| Compound | System | Method | Remark | C_Q(¹⁷O) [MHz] |
|---|---|---|---|---|
| amorphous InGaZnO4 of low density (5.24 g/cm³) | O atom (bonded to 2 In and 1 Zn; 3.17 Å from the defect) at interstitial H (charge -1; as H on metal; nearest metals Ga at 1.6 Å, Zn at 2.4 Å, Zn at 2.4 Å, Zn at 2.8 Å and In at 3.0 Å) | HSE06 on r²SCAN geometries | such values missed their lab check; a learned potential made the glass; usually not the lowest form at this charge | 4.58 |